Compound & System & Method & Remark & Shortest bond length Mo-Mo [Å] & Longest bond length Mo-Mo [Å] & Bond length Mo-C (to the adsorbate) [Å] & Bond length Mo-Si (to the adsorbate) [Å] \\
\hline
bare Mo(110) surface & surface Mo atom (bonded to 10 Mo, and to C and Si of the adsorbate; 0.2 Å above the adsorbate-free surface's top heavy atom) beside reacted SiMe2(NMe2)2 (split into C5H15N2Si (on Mo) and CH3 (on Mo)), coverage 0.89 per nm² & r2SCAN+rVV10 & other products may be lower & 2.71 & 3.21 & 2.36 & 2.65 \\